Simulation summary

Formula & Symmetry & Functional & Remark & top zone-centre optical mode [cm⁻¹] \\
\hline
Zr2FeNi9 & P4/mmm, tetragonal & EAM (force field) & without LO-TO splitting & 317 \\
Ca3In2O6 & I4/mmm, tetragonal & MACE-MPA-0+D3(BJ) (machine-learned potential) & without LO-TO splitting & 654 \\
Hg4AgAl3 & P4/mmm, tetragonal & HSE06 & without LO-TO splitting & 182 \\
NbV3CN3 & P3m1, trigonal & PET-OMat-S (machine-learned potential) & without LO-TO splitting & 683 \\
InAl2PSb2 & Cm, monoclinic & PET-OMat-S (machine-learned potential) & without LO-TO splitting & 393 \\
Ba2GaSbO6 & Fm-3m & PET-MAD-S 1.6 (machine-learned potential) & without LO-TO splitting & 705 \\
Nb2V3Mo & R-3m, rhombohedral & SevenNet-0 (machine-learned potential) & without LO-TO splitting & 198 \\
AgHoO2 & R-3m, rhombohedral & SevenNet-0 (machine-learned potential) & not the ground state; without LO-TO splitting & 483 \\
CsNbCl6 & R-3m, rhombohedral & PBEsol & without LO-TO splitting & 364 \\
CaB2Se4 & I4/m, tetragonal & PET-OMAD-S (machine-learned potential) & without LO-TO splitting & 698 \\
NiPd2CuSn2 & Immm, orthorhombic & PET-OMat-S (machine-learned potential) & without LO-TO splitting & 203 \\
Cu2HgSnSe4 & I-4 & PET-MAD-S 1.6 (machine-learned potential) & without LO-TO splitting & 205 \\
CsAgCdTe2 & I-4m2, tetragonal & SevenNet-0 (machine-learned potential) & without LO-TO splitting & 109 \\
CdBeSeTe & R3m, rhombohedral & PET-OMat-S+D3(BJ) (machine-learned potential) & without LO-TO splitting & 459 \\
BeCu2PbS4 & I-42m & SevenNet-0 (machine-learned potential) & without LO-TO splitting & 523 \\
C8H6S2 & P2_1/c, monoclinic & rVV10 & without LO-TO splitting & 3164 \\
C14H20CuF12N2O2 & P2/c, monoclinic & rVV10 & without LO-TO splitting & 3351 \\
MgHg2S3 & Cc & SevenNet-0 (machine-learned potential) & without LO-TO splitting & 313 \\
CoPt12Li3 & P4/mmm & MACE-MPA-0 (machine-learned potential) & without LO-TO splitting & 353 \\
PtGe4 & P3_121, trigonal & SevenNet-0 (machine-learned potential) & without LO-TO splitting & 194 \\
PbGeO4 & Cmmm, orthorhombic & SevenNet-0 (machine-learned potential) & without LO-TO splitting & 668 \\
MnFe2MgN & P4/mmm, tetragonal & r2SCAN & doubtful: it relaxed to a cell whose proportions differ from the given one's by over 8%; without LO-TO splitting & 655 \\
Hf3Sn & Pm-3n, cubic & PET-MAD-S 1.6 (machine-learned potential) & without LO-TO splitting & 190 \\
Cu2ZnIn2Se5 & Cm & MACE-MPA-0+D3(BJ) (machine-learned potential) & without LO-TO splitting & 231 \\